compound, space group, functional, result
BaZnIn, C2/m, "Meep, on r2SCAN", ER of the wire-grid polarizer (WGP) at 193 nm 3.4 dB; optical transmission through the wire-grid polarizer (WGP) at 193 nm 20 %
ordered AlSb0.5As0.5, P-4m2, HSEsol, net magnetization 0.00 μB per atom